* rutile TiO2 (P42/mnm), Ru on Ti's site, charge +1, spin 3/2, about D2h symmetry, nucleus: O with 1 Ru at 1.93 Å and 2 Ti at 2.00 to 2.02 Å, 1.93 Å from the atom with the most spin, mean of 4 alike: DFT-HSE06 ¹⁷O HFC principal value Aii (lowest in magnitude) -4.52 MHz, ¹⁷O A-tensor eigenvalue of intermediate magnitude 6.17 MHz, principal component of A(¹⁷O) with the largest absolute value -12.7 MHz, A_iso^core(¹⁷O) 6.82 MHz
* monoclinic HfO2 (P21/c), Al on Hf's site next to W on Hf's site, charge -2, spin 3/2, about C1 symmetry, nucleus: O with 2 Hf at 2.04 to 2.13 Å and 1 W at 2.16 Å, 2.16 Å from the atom with the most spin: DFT-HSE06 ¹⁷O HFC principal value Aii (lowest in magnitude) 0.87 MHz, ¹⁷O A-tensor eigenvalue of intermediate magnitude 2.36 MHz, principal component of A(¹⁷O) with the largest absolute value 5.12 MHz, A_iso^core(¹⁷O) 0.46 MHz
* monoclinic ZrO2, defect pair of chlorine at the oxygen position and fluorine at the oxygen position, charge -1, spin 1/2, on the O site with 3 Zr at a mean 2.09 Å and the O site with 3 Zr at a mean 2.09 Å, about C1 symmetry, nucleus: O with 4 Zr at 2.10 to 2.29 Å, 2.1 Å from the atom with the most spin: DFT-HSE06 (remark: this charge is never the stable one) ¹⁷O HFC principal value Aii (lowest in magnitude) 6.11 MHz, ¹⁷O A-tensor eigenvalue of intermediate magnitude 8.41 MHz, principal component of A(¹⁷O) with the largest absolute value -12.9 MHz, A_iso^core(¹⁷O) 3.40 MHz
* zircon (ZrSiO4), defect pair of fluorine at the oxygen position and a zirconium vacancy, charge 0, spin 1/2, about C1 symmetry, nucleus: O with 1 Si at 1.63 Å and 2 Zr at 2.13 to 2.29 Å, 2.84 Å from the atom with the most spin: DFT-HSE06 (remark: this charge is never the stable one) ¹⁷O HFC principal value Aii (lowest in magnitude) -0.10 MHz, ¹⁷O A-tensor eigenvalue of intermediate magnitude -0.22 MHz, principal component of A(¹⁷O) with the largest absolute value -11.9 MHz, A_iso^core(¹⁷O) 2.96 MHz
* α-Al2O3 (R-3c), Cl on O's site next to interstitial O, charge 0, spin 1/2, about C1 symmetry, nucleus: O with 3 Al at 1.84 to 1.95 Å and 1 O at 1.86 Å, part of the defect and with the most spin: DFT-HSE06 (remark: this charge is never the stable one) ¹⁷O HFC principal value Aii (lowest in magnitude) 20.7 MHz, ¹⁷O A-tensor eigenvalue of intermediate magnitude 21.2 MHz, principal component of A(¹⁷O) with the largest absolute value -236 MHz, A_iso^core(¹⁷O) 72.4 MHz
* low quartz (SiO2), defect pair of sulfur at the oxygen position and zirconium at the silicon position, charge -1, spin 1/2, about C1 symmetry, nucleus: O with 2 Si at 1.62 Å, 3.3 Å from the atom with the most spin: DFT-HSE06 ¹⁷O HFC principal value Aii (lowest in magnitude) -9.67 MHz, ¹⁷O A-tensor eigenvalue of intermediate magnitude -9.69 MHz, principal component of A(¹⁷O) with the largest absolute value -11.6 MHz, A_iso^core(¹⁷O) 0.16 MHz
* zincite (ZnO), defect pair of copper at the zinc position and tin at the zinc position, charge +2, spin 1/2, about C1 symmetry, nucleus: O with 1 Sn at 1.95 Å, 2 Zn at 2.04 Å and 1 Cu at 2.30 Å, 2.3 Å from the atom with the most spin: DFT-HSE06 ¹⁷O HFC principal value Aii (lowest in magnitude) 1.37 MHz, ¹⁷O A-tensor eigenvalue of intermediate magnitude 2.84 MHz, principal component of A(¹⁷O) with the largest absolute value 3.61 MHz, A_iso^core(¹⁷O) 0.16 MHz
* B1 MgO, defect pair of gallium at the magnesium position and a magnesium vacancy, charge +2, spin 3/2, about C2v symmetry, nucleus: O with 6 Mg at 2.07 to 2.16 Å, 2.93 Å from the atom with the most spin, mean of 4 alike: DFT-HSE06 ¹⁷O HFC principal value Aii (lowest in magnitude) 1.11 MHz, ¹⁷O A-tensor eigenvalue of intermediate magnitude 1.11 MHz, principal component of A(¹⁷O) with the largest absolute value -4.70 MHz, A_iso^core(¹⁷O) 1.56 MHz
* HfZrO4 (Pc), W on Hf's site, polar orthorhombic phase, Hf and Zr in alternate (001) planes, charge -1, spin 3/2, about C1 symmetry, nucleus: O with 1 Zr at 2.11 Å, 1 Hf at 2.12 Å and 1 W at 2.13 Å, 2.13 Å from the atom with the most spin: DFT-HSE06 ¹⁷O HFC principal value Aii (lowest in magnitude) -0.83 MHz, ¹⁷O A-tensor eigenvalue of intermediate magnitude 1.27 MHz, principal component of A(¹⁷O) with the largest absolute value 4.67 MHz, A_iso^core(¹⁷O) 0.95 MHz
* zircon-type HfSiO4, defect pair of antisite silicon on the hafnium sublattice and a hydrogen interstitial, charge 0, spin 1/2, about C1 symmetry, nucleus: O with 2 Si at 1.66 to 1.68 Å and 1 Hf at 2.31 Å, 1.68 Å from the atom with the most spin: DFT-HSE06 (remark: this charge is never the stable one) ¹⁷O HFC principal value Aii (lowest in magnitude) -43.0 MHz, ¹⁷O A-tensor eigenvalue of intermediate magnitude -43.6 MHz, principal component of A(¹⁷O) with the largest absolute value -64.7 MHz, A_iso^core(¹⁷O) 4.73 MHz
* rutile GeO2 (P42/mnm, no. 136), defect pair of aluminum at the germanium position and aluminum at the germanium position, charge 0, spin 1, about Cs symmetry, nucleus: O with 1 Ge at 1.97 Å and 2 Al at 1.98 to 2.02 Å, with the most spin: DFT-HSE06 ¹⁷O HFC principal value Aii (lowest in magnitude) 35.9 MHz, ¹⁷O A-tensor eigenvalue of intermediate magnitude 37.7 MHz, principal component of A(¹⁷O) with the largest absolute value -155 MHz, A_iso^core(¹⁷O) 54.4 MHz
* β-Ga2O3 (C2/m), Te on O's site, charge +1, spin 1/2, on the O site with 3 Ga at a mean 1.91 Å, about Cs symmetry, nucleus: O with 3 Ga at 1.85 to 1.94 Å, 3.26 Å from the atom with the most spin, mean of 2 alike: DFT-HSE06 (remark: this charge is never the stable one) ¹⁷O HFC principal value Aii (lowest in magnitude) -13.1 MHz, ¹⁷O A-tensor eigenvalue of intermediate magnitude -13.2 MHz, principal component of A(¹⁷O) with the largest absolute value -25.9 MHz, A_iso^core(¹⁷O) 3.16 MHz
* cubic Y2O3 (Ia-3, no. 206), defect pair of calcium at the yttrium position and nitrogen at the oxygen position, charge -1, spin 1/2, on the Y site with 6 O at a mean 2.28 Å, about C1 symmetry, nucleus: O with 3 Y at 2.21 to 2.29 Å and 1 Ca at 2.38 Å, 3.1 Å from the atom with the most spin: DFT-HSE06 ¹⁷O HFC principal value Aii (lowest in magnitude) -0.35 MHz, ¹⁷O A-tensor eigenvalue of intermediate magnitude -0.41 MHz, principal component of A(¹⁷O) with the largest absolute value -6.50 MHz, A_iso^core(¹⁷O) 1.50 MHz
* A-type La2O3, defect pair of the oxygen self-interstitial and the oxygen self-interstitial, charge -1, spin 1/2, about C1 symmetry, nucleus: O with 6 O at 2.41 to 2.65 Å and 6 La at 2.53 to 2.72 Å, part of the defect and with the most spin: DFT-HSE06 (remark: this charge is never the stable one) ¹⁷O HFC principal value Aii (lowest in magnitude) 74.1 MHz, ¹⁷O A-tensor eigenvalue of intermediate magnitude 75.2 MHz, principal component of A(¹⁷O) with the largest absolute value -272 MHz, A_iso^core(¹⁷O) 100 MHz